Simulation summary

When the reaction BCl* + H* → HCl* + B* on Ir(111) is calculated with harmonic transition-state theory on optB88-vdW//rev-vdW-DF2 (remark: the same calculation in rev-vdW-DF2 missed its lab check on barriers; only an estimate, as no saddle converged), the log10 of the forward rate constant in s⁻¹ (200 °C, per site at unit coverages) is -7.1, the log10 of the forward rate constant in s⁻¹ (300 °C, per site at unit coverages) is -3.6, the log10 of the forward rate constant in s⁻¹ (400 °C, per site at unit coverages) is -1.1 and the log10 of the backward rate constant in s⁻¹ (300 °C, per site at unit coverages) is 11.3.
We ran r2SCAN+rVV10 on t-PbTiO₃(001) (space group P4mm) between TiN(001) electrodes in short circuit (17 cation planes thick, ending in TiO2, rock-salt TiN strained to fit the film, abrupt single-domain model, planes counted from the interface that the polarization points away from) (remark: not checked against measurements; the electrode is strained by up to 8.1%) and found that its mean cation Bader charge in cation plane 7 is 2.29 e, its mean cation Bader charge in cation plane 8 is 1.43 e, its mean cation Bader charge in cation plane 9 is 2.28 e, its mean cation Bader charge in cation plane 10 is 1.43 e, its mean cation Bader charge in cation plane 11 is 2.28 e and its mean cation Bader charge in cation plane 12 is 1.43 e.
We ran RPBE ΔSCF on r2SCAN+rVV10 geometries on a C atom (bonded to 3 H and N; one of 3 alike) of intact adsorbed NMe3 on bare NiAl(110) (coverage 1.08 per nm²) (remark: not checked against measurements; the hole is probably overscreened in this small cell) and found that its core-level C 1s binding-energy shift (relative to C bonded to 3 H and N in gaseous NMe3, after adding the adsorbate-free surface's work function) is -0.60 eV.
When an O atom (bonded to 1 In and 2 Ga; 3.70 Å from the defect) at an O vacancy holding one H (charge +1; as H on metal; the missing O was bonded to 1 In, 2 Ga and 1 Zn; nearest metals Ga at 1.9 Å, Zn at 2.1 Å, In at 2.3 Å, Ga at 2.5 Å and Ga at 2.9 Å) in InGaZnO₄ in the amorphous state is calculated with LAK on r2SCAN geometries (remark: such values missed their lab check; a learned potential made the glass), the quadrupole coupling C_Q of ¹⁷O is 5.51 MHz.
We ran PBEsol ΔSCF on r2SCAN+rVV10 geometries on a C atom (bonded to 3 H and S) of intact adsorbed MeSO3H on pristine Mo(110) (surface concentration Γ = 0.89 nm⁻²) (remark: not checked against measurements; at best metastable, as a reacted form is lower; the hole is probably overscreened in this small cell; a charge-transfer final state, so the main line may lie higher) and found that its core-level C 1s binding-energy shift (relative to C bonded to 3 H and S in gaseous MeSO3H, after adding the adsorbate-free surface's work function) is -0.27 eV.
We ran DFT (r2SCAN) on the 11 O atoms (those within 4 Å of the defect) at an O vacancy (charge +2; the missing O was bonded to 1 Ga and 2 Zn; nearest metals Zn at 2.0 Å, Ga at 2.0 Å, Zn at 2.5 Å, Zn at 3.2 Å and Ga at 3.2 Å) in Ga-Zn-O in the amorphous phase (Ga:Zn at. ratio 1:5) (remark: not checked against measurements; a learned potential made the glass; without the cell's charged background, about 0.2 eV higher per unit of positive charge) and found that its mean initial-state O 1s binding-energy shift (relative to the same atoms without the defect) is 0.35 eV.
We ran r2SCAN+rVV10 on a single Cu adatom on a pseudomorphic Zn monolayer on Cu(111) (remark: this method missed its lab check on metal adatoms; the added element's arrangement is assumed) and found that its adsorption energy from the free atom (negative if bound) is -2.730 eV.
When the band of the bend of OH bonded to two Al (the 4th highest in wavenumber of 6 such; one mode per cell) on amorphous Al₂O₃ surface with 7.2 OH groups per nm² (1.1 nm² per periodic cell) is calculated with r2SCAN+rVV10 (remark: such values missed their lab check in r2SCAN+rVV10; one small patch, and a learned potential made the glass), the harmonic wavenumber is 924 cm-1 and the harmonic wavenumber with D in place of H is 662 cm-1.
We ran B2GP-PLYP-D3(BJ)//ωB97X-D3(BJ) on the gas-phase dissociation Mo(iPrCp) → Mo + iPrCp (remark: not checked against measurements) and found that its bond dissociation energy at 0 K is 2.44 eV.
When the aqueous conversion of [Fe(C2O4)(OH)(H2O)3] (octahedral, sextet, ligand bound by 2 carboxyl O) to [Fe(C2O4)(OH)(H2O)2] (trigonal bipyramidal, sextet, ligand bound by 2 carboxyl O) (balanced by liquid water; ligand, in any protonation state: oxalate) is calculated with ωB97M-V/SMD//B3LYP-D4 with no outer waters (remark: not checked against measurements), the standard Gibbs energy change at 25 °C is 10.0 kJ/mol.
We ran rev-vdW-DF2//r2SCAN+rVV10 on the reaction O-H* + Ru(tmm)(CO)3 → O-Ru(CO)3(tmm·H)* (Ru(tmm)(CO)3 = tricarbonyl(trimethylenemethane)ruthenium) at a full inhibitor layer of butanethiol (bound by BuSH + OH* → C4H9S* + H2O; 5.6 per nm²), less one molecule per cell, on Cu₂O(100) with 5.6 bridging OH per 100 Å² (model for the native oxide on copper) (in-plane cell area 1.43 nm²) (remark: not checked against measurements; from a constrained structure, not a true saddle) and found that its transition-state energy (relative to the separated reactants) is 4.24 eV, its activation barrier (from the adsorbed state) is 4.72 eV and its shift of the transition-state energy by the inhibitor (inhibited less uninhibited surface, each at its best site) is 3.85 eV.
When Nb [Im-3m] is calculated with TASK (remark: not checked against measurements), the ballistic conductance per area (across the (001) plane) is 1.93 ×10¹⁵ S/m², the ballistic conductance per area (across the (110) plane) is 1.87 ×10¹⁵ S/m², the ballistic conductance per area (across the (111) plane) is 1.88 ×10¹⁵ S/m² and the ballistic conductance per area (mean over all planes) is 1.90 ×10¹⁵ S/m².